Compound; Space group; System; Theory; Remark; Result; observed
B1 zirconium(IV) carbide; -; (110) surface, d_slab = 11.6 Å; DFT-PBEsol; -; work function φ 3.52 eV; ZrC (Fm-3m): work function 3.8 eV
rhombohedral ZnSnAsSb; R3m, no. 160; neutral missing Sb atom (VSb), 28-atom host supercell; DFT-PBEsol; -; DOS within ~0.4 eV of EF 0.234 states/eV per atom; -
trigonal ordered CdS0.5Se0.5; P3m1, no. 156; (11-20) surface, d_slab = 8.6 Å; DFT-PBEsol; doubtful: it includes the strain energy of another functional's geometry; surface energy σ 0.32 J m⁻²; -
tetragonal ordered Sr0.5Ca0.5TiO3; I-42m, no. 121; (100) surface, d_slab = 8.1 Å; DFT-PBE; doubtful: it includes the strain energy of another functional's geometry; surface energy σ 0.92 J m⁻²; -
rhombohedral ordered Sn0.25Si0.25Ge0.5; R3m, no. 160; Bi dopant on a Sn site (BiSn), +3% biaxial strain in the (0001) plane (cubic {111}), 1 in 7 substituted; DFT-PBE; doubtful; substitution energy 0.67 eV; -
orthorhombic ordered Cs0.25K0.75AgO; Imm2, no. 44; -; DFT (LDA); -; E_form -0.88 eV atom⁻¹; -
Al3SbP2; Cc; neutral Sb-on-Al antisite (site 1 of 3), 36-atom cell, from the pure elements; DFT (LDA); doubtful: it includes the strain energy of another functional's geometry; defect formation energy 2.29 eV; -
rhombohedral ordered Ge0.1Si0.9; R3m, no. 160; Al dopant on a Si site (AlSi) (site 4 of 9), 1 of 36 replaced; DFT-PBEsol; -; substitution energy 0.95 eV; -
rhombohedral ScAlIn2O6; R3, no. 146; Sn dopant on an Al site (SnAl), 1 of 4 replaced; DFT-r2SCAN; -; "theoretical maximum bandgap in the neighbourhood of the Fermi energy 2.946 eV; theoretical ε(lowest unoccupied) − ε(highest occupied) 0.000 eV"; -
Li; -; (11-20) film, about 8 Å thick, with Sc for the outermost Li; DFT-r2SCAN; -; work function φ 3.25 eV; -
WTiO4; Pmn21; -; DFT-r2SCAN; -; DOS within ~0.4 eV of EF 0.407 states/eV per atom; -
Ru3RhAl4; Im-3m; neutral Ru vacancy, 32-atom cell; DFT-r2SCAN; -; DOS within ~0.4 eV of EF 0.550 states/eV per atom; -
rhombohedral ordered Ge1.5Si1.5C; R3m, no. 160; neutral missing Ge atom (VGe) (next to 1 C), 32 atoms per supercell, pure elements as reference; DFT-PBEsol; -; defect formation energy -0.59 eV; -
hexagonal CoCu; P-6m2, no. 187; (11-20) surface, d_slab = 7.4 Å; DFT-PBEsol; -; work function φ 4.52 eV; -
CdTe; -; (10-10) film, about 12 Å thick; DFT-PBE; -; theoretical energy gap 1.41 eV; -
rhombohedral GaVC2; R3m, no. 160; Ge dopant on a vanadium site (Ge_V), 1 of 7 replaced; vdW-DF-cx; doubtful: it includes the strain energy of another functional's geometry; substitution energy 1.78 eV; -